Calculated properties

r2SCAN predicts that the (102) surface of BaH₆Li₂Sr (P4/mmm, no. 123) has a surface energy of 0.65 J/m2.
r2SCAN+rVV10 gives the (20-1) surface of C6H8N4S (C2/c) a surface energy of 0.20 J/m2.
r2SCAN+rVV10 predicts that the (211) surface of Cl₅ErTl₂ (Pnma, no. 62) has a surface energy of 0.32 J/m2.
r2SCAN predicts that the (20-21) surface of Tb3Pt2In3 (P-62m) has a surface energy of 1.13 J/m2.
r2SCAN+rVV10 predicts that the (10-1) surface of AlAu₃N₂₀O₅₆ (P-1, no. 2) has a surface energy of 0.26 J/m2.
r2SCAN gives the (112) surface of Al4C2SeS (I-4) a surface energy of 1.44 J/m2.
LDA gives the (10-1) surface of GeHgNa (P2₁/c, no. 14) a surface energy of 0.52 J/m2.
r2SCAN predicts that the (021) surface of Fe₅Ni₃ (Cmmm, no. 65) has a surface energy of 2.29 J/m2.